Computed values

| formula | symmetry | system | method | result |
|---|---|---|---|---|
| Ga1 Si1 Ta1 | Cmcm, orthorhombic | (111) slab | DFT (r2SCAN) | work function φ 4.32 eV |
| Zn2Ga4Se5S3 | P21 | - | DFT (r2SCAN) | bulk modulus B 49 GPa |
| C7 Ti3 W4 | P6_3/mmc, hexagonal | dilute Cu impurity | DFT (r2SCAN) | solution energy of Cu 4.20 eV; copper solution energy E_sol at saturation 4.20 eV; lattice volume change per dissolved copper atom -0.2 Å3; ΔH_sol(saturation) − ΔH_sol(elemental reference) 0.00 eV |
| CuAu-ordered copper aluminium diselenide | - | - | r2SCAN+rVV10 | rigidity modulus 30 GPa; Young modulus 80 GPa |